DFT results

We ran HSE06 on anti-ThCr2Si2-type BiLa₂O₂ and found that its N(E) within ~0.4 eV of E_F is 0.133 states/eV per atom.
We ran r2SCAN on tetragonal Rh₄Au intermetallic (space group No. 87) and found that its cell length a is 6.116 Å, its lattice constant c is 3.860 Å, its density ρ is 14.00 g/cc, its avg. NN distance r_NN is 2.665 Å and its average distance between Au and its 12 nearest neighbours is 2.748 Å.
We ran PBEsol on tetragonal HfO₂ (hafnium oxide) (space group No. 137) ((001) plane strained biaxially by -1.2%) and found that its calculated energy band gap is 4.55 eV. Experiment gives unstrained HfO2 (phase not stated) a band gap of 5.68 eV (approximate value).
When trigonal ordered SnSSe₀.₅Te₀.₅ (space group No. 156) is calculated with rVV10, the minimum optical phonon frequency ω_min at the Γ point (imaginary modes negative) is 24.75 cm^-1.
We ran PBEsol on rhombohedral ordered GaP₀.₂₅As₀.₂₅Sb₀.₅ (space group No. 160) (external pressure of 6 GPa) and found that its minimum optical phonon frequency ω_min at the Γ point (imaginary modes negative) is 34.34 cm^-1.
We ran LDA on tetragonal CaMgPt₂Al intermetallic (space group No. 119) and found that its cell volume per atom is 18.7 Å³ per atom.
We ran PBEsol on orthorhombic AgPS (space group No. 62) (external pressure of 4.5 GPa) and found that its cell volume per atom is 18.9 Å³ per atom.
We ran MACE-MPA-0 (machine-learned potential) on Cu3Si (space group I4/mmm) and found that its cell volume per atom is 12.0 Å³ per atom.
We ran PBEsol on MgHfAgZn (space group F-43m) and found that its ρ(300 K) is 14.5 μΩ·cm.
We ran HSE06 on monoclinic Sc₄AsSb₂Bi (space group No. 10) ((001) plane strained biaxially by -1.2%) and found that its cell volume per atom is 24.1 Å³ per atom.
When hexagonal HfIrGe (hafnium iridium germanide) (space group No. 187) is calculated with HISS+SOC, the cell volume per atom is 16.2 Å³ per atom.
When rhombohedral KNa₂As (potassium sodium arsenide) (space group No. 160) is calculated with PET-MAD-S 1.6 (machine-learned potential), the compression modulus is 15 GPa.